Simulation summary

At the PBEsol level, Al8Ni4Mg3 (space group Fm-3m, No. 225) shows a volume of 14 Å³ per atom. According to r2SCAN, Mg2Rh2Zn3Pb (space group P63/mmc) has a net moment of 0.0 μB per atom. At the r²SCAN+rVV10 level, Mn3MgTe4 (space group Pmma, No. 51) shows an energy of formation of -0.7 eV per atom. At the a study of an altermagnet's splitting in HSE06 (with r²SCAN+U's k-mesh correction) level, MoBrF2 (space group I41/amd) shows a mean altermagnetic splitting in HSE06 of 0.080 eV. According to DFT (HSE06), CrCdF4 (space group P2_1/c, No. 14) (start: HSE06) has a band gap of the HSE06 run from which G0W0 starts of 1.95 eV. At the r²SCAN+rVV10 level, Cu3CsSe3 (space group Pm-3n, No. 223) shows an energy of formation of -0.6 eV per atom. According to r²SCAN+rVV10, HgCuSeCl (space group Pbam, No. 55) has an energy of formation of -0.5 eV per atom. At the PBE level, SmLiO2 (space group Pnma, No. 62) (remark: 4f levels left out) shows a calculated least direct gap of 4.40 eV.